Q: What does r2SCAN meta-GGA give for an O atom (bonded to 2 In and 1 Ga; 1.64 Å from the defect) at interstitial H (charge -1; as a hydroxyl; nearest metals Ga at 2.5 Å, Ga at 2.6 Å, Zn at 2.6 Å, In at 2.7 Å and Ga at 2.8 Å) in non-crystalline InGaZnO4 formed by cooling at 270 kelvin per picosecond (remark: such values missed their lab check; a learned potential made the glass; it may ionize in a larger cell; metals trap two of the electrons, and in HSE06 such forms are almost never as stable as charge +1; includes a lasting rearrangement of the glass)?
A: The ¹⁷O C_Q is -3.45 MHz and the EFG asymmetry parameter η is 0.72.